{"formula": "W(110) with 0.5 ML O in threefold hollows, (2×1)", "case": "gain peak (mostly the C-H stretch of CH3 bonded to N; the lower in wavenumber of 2 such) in the infrared difference spectrum (after less before, reacting groups only, field normal to the surface, 20 cm-1 line width) of the step SiMe3(NMe2) → SiMe3* + NMe2*, cell area 1.1 nm²", "xc": "r2SCAN+rVV10", "remark": "not checked against measurements; the product may have lower forms", "infrared intensity gained (per cell, as that of one line of the same height) [km/mol]": 5.0}
{"formula": "AlN(10-10) with OH and H coadsorbed one per site on all first-layer Al and N atoms respectively", "case": "gain peak (mostly the antisymmetric deformation of CH3 bonded to N) in the infrared difference spectrum (after less before, reacting groups only, field normal to the surface, 20 cm-1 line width) of the step O-H* + Hf(NMe2)4 → O-Hf(NMe2)3* + HNMe2, cell area 0.9 nm²", "xc": "r2SCAN+rVV10", "remark": "not checked against measurements; noisy force constants; the product may have lower forms", "infrared intensity gained (per cell, as that of one line of the same height) [km/mol]": 5.8}
{"formula": "uncovered (110) face of molybdenum", "case": "gain peak (mostly the C-O stretch of CO bonded to W; the lower in wavenumber of 2 such) in the infrared difference spectrum (after less before, reacting groups only, field normal to the surface, 20 cm-1 line width) of the step W(CO)6 → W(CO)5* + CO*, cell area 1.1 nm²", "xc": "r2SCAN+rVV10", "remark": "not checked against measurements; the product may have lower forms", "infrared intensity gained (per cell, as that of one line of the same height) [km/mol]": 15}
{"formula": "α-cristobalite SiO2(101) with 4.9 single silanols per nm²", "case": "gain peak (mostly the O-H stretch of OH bonded to Hf) in the infrared difference spectrum (after less before, reacting groups only, field normal to the surface, 20 cm-1 line width) of the step Hf-O-H* + TiCl4 → Hf-O-TiCl3* + HCl (earlier: HfCl4 binds at O-H and loses Cl as HCl, then H2O replaces the grafted group's Cl with OH, releasing HCl (three times)), 1.6 nm² cell", "xc": "r2SCAN+rVV10", "remark": "not checked against measurements; the product may have lower forms", "infrared intensity gained (per cell, as that of one line of the same height) [km/mol]": 31}
{"formula": "uncovered (111) face of rhodium", "case": "gain peak (mostly the symmetric N-H stretch of NH2 bonded to two Rh) in the infrared difference spectrum (after less before, reacting groups only, field normal to the surface, 20 cm-1 line width) of the step N2H4 → NH2* + NH2* (N2H4 dissociates at its N-N bond), cell area 1.0 nm²", "xc": "r2SCAN+rVV10", "remark": "not checked against measurements; the product may have lower forms", "infrared intensity gained (per cell, as that of one line of the same height) [km/mol]": 3.0}
{"formula": "pristine β-Si3N4(0001)", "case": "gain peak (mostly the antisymmetric C-H stretch of CH3 bonded to Si) in the infrared difference spectrum (after less before, reacting groups only, field normal to the surface, 20 cm-1 line width) of the step SiMe3(NMe2) → SiMe3* + NMe2*, cell area 1.5 nm²", "xc": "r2SCAN+rVV10", "remark": "not checked against measurements; the product may have lower forms", "infrared intensity gained (per cell, as that of one line of the same height) [km/mol]": 2.2}
{"formula": "Ge(100)-(2×1) surface made up of H–Ge–Ge–OH dimers with all OH groups on one side of the row", "case": "gain peak (mostly the O-H stretch of OH bonded to Ge) in the infrared difference spectrum (after less before, reacting groups only, field normal to the surface, 20 cm-1 line width) of the step O-H* + HfCl4 → O-HfCl3* + HCl, cell area 1.3 nm²", "xc": "r2SCAN+rVV10", "remark": "not checked against measurements; the product may have lower forms", "infrared intensity gained (per cell, as that of one line of the same height) [km/mol]": 5.3}
{"formula": "bare Si(100), with buckled dimers (p(2×2))", "case": "gain peak (mostly the antisymmetric C-H stretch of CH3 bonded to N) in the infrared difference spectrum (after less before, reacting groups only, field normal to the surface, 20 cm-1 line width) of the step Hf(NEtMe)4 → Hf(NEtMe)3* + NEtMe*, 1.2 nm² cell", "xc": "r2SCAN+rVV10", "remark": "not checked against measurements; the product may have lower forms", "infrared intensity gained (per cell, as that of one line of the same height) [km/mol]": 30}
{"formula": "hydroxylated m-HfO2(-111) with 2.3 terminal and 2.3 bridging OH groups per nm²", "case": "gain peak (mostly the O-H stretch of hydrogen-bonded OH bonded to two Hf; the higher in wavenumber of 2 such) in the infrared difference spectrum (after less before, reacting groups only, field normal to the surface, 20 cm-1 line width) of the step O-H* + Si(nPr)Cl3 → O-Si(nPr)Cl2* + HCl, cell area 1.3 nm²", "xc": "r2SCAN+rVV10", "remark": "not checked against measurements; the product may have lower forms", "infrared intensity gained (per cell, as that of one line of the same height) [km/mol]": 43}
{"formula": "amorphous Al2O3 surface carrying 7.2 × 10¹⁴ OH/cm²", "case": "gain peak (mostly the O-H stretch of OH bonded to Al and Hf) in the infrared difference spectrum (after less before, reacting groups only, field normal to the surface, 20 cm-1 line width) of the step O-H* + HfCl4 → O-HfCl3* + HCl, cell area 1.1 nm²", "xc": "r2SCAN+rVV10", "remark": "not checked against measurements; one small patch, and a learned potential made the glass; other bonds also changed, which the equation doesn't show; the product may have lower forms", "infrared intensity gained (per cell, as that of one line of the same height) [km/mol]": 31}
{"formula": "clean (0001) facet of hexagonal La2O3", "case": "gain peak (mostly the antisymmetric deformation of CH3 bonded to Si; the higher in wavenumber of 2 such) in the infrared difference spectrum (after less before, reacting groups only, field normal to the surface, 20 cm-1 line width) of the step SiMe3(NMe2) → SiMe3* + NMe2*, cell area 1.2 nm²", "xc": "r2SCAN+rVV10", "remark": "not checked against measurements; the product may have lower forms", "infrared intensity gained (per cell, as that of one line of the same height) [km/mol]": 10}
{"formula": "(0001)-oriented SiC (4H polytype) with one OH bonded to each uppermost silicon atom", "case": "gain peak (mostly the O-H stretch of weakly hydrogen-bonded OH bonded to Si) in the infrared difference spectrum (after less before, reacting groups only, field normal to the surface, 20 cm-1 line width) of the step O-H* + MoO2Cl2 → O-MoO2Cl* + HCl, cell area 1.0 nm²", "xc": "r2SCAN+rVV10", "remark": "not checked against measurements; an idealized termination; the product may have lower forms", "infrared intensity gained (per cell, as that of one line of the same height) [km/mol]": 49}
{"formula": "clean Si0.5Ge0.5(001) with the 2×1 reconstruction", "case": "gain peak (mostly the antisymmetric C-H stretch of CH3 bonded to Si) in the infrared difference spectrum (after less before, reacting groups only, field normal to the surface, 20 cm-1 line width) of the step SiH3CH3(g) → SiH2CH3* + H* (at the two atoms of one dimer (bare Si and bare Si)), cell area 2.5 nm²", "xc": "r2SCAN+rVV10", "remark": "not checked against measurements; the product may have lower forms", "infrared intensity gained (per cell, as that of one line of the same height) [km/mol]": 3.1}
{"formula": "uncovered (0001) face of cobalt", "case": "gain peak (mostly the C-C stretch of CH bonded to two C) in the infrared difference spectrum (after less before, reacting groups only, field normal to the surface, 20 cm-1 line width) of the step aniline → NHPh* + H* (aniline dissociates at a bond to H), cell area 0.8 nm²", "xc": "r2SCAN+rVV10", "remark": "not checked against measurements; the product may have lower forms", "infrared intensity gained (per cell, as that of one line of the same height) [km/mol]": 1.0}